Calculated properties

r²SCAN run on B on Si's site near the interface of SiO2 on Si(001) (model 2), 8.0 Å into the Si from interface 1 (remark: one site in one model; shallow levels aren't counted) finished: thermodynamically stable charge state across the entire band gap of Si = -1 e
HISS run on interstitial Na near the interface of HfO2/SiO2 on Si(001) (model 2), 2.8 Å into the amorphous SiO2 from interface 3, the second interface of SiO2 with HfO2, bonded to 2 O at charge +1 (remark: one site in one model; shallow levels aren't counted) finished: thermodynamically stable charge state across the entire band gap of Si = 1 e